DFT-PBEsol run on Au2YSi2 (I4/mmm), on the lattice of YFe2Si2 (remark: without LO-TO splitting) finished: highest Γ-point phonon frequency = 722 1/cm
HISS run on Cu2NiMn (I4/mmm), on the lattice of MnPtCu2 finished: calculated band gap = 0.00 eV
r2SCAN+D3(BJ) run on Te2As2S (R-3m) finished: me* = 0.11 m_e
DFT-r2SCAN run on K4IBrCl2F4 (Amm2), -1.5% biaxial strain in the (001) plane finished: V/N = 23.8 Å³ per atom